DFT results

We ran PET-OMat-S (machine-learned potential) on YSc3InN5 (space group R3m) (remark: without LO-TO splitting) and found that its highest phonon wavenumber at q = 0 (without LO–TO splitting) is 607 cm-1.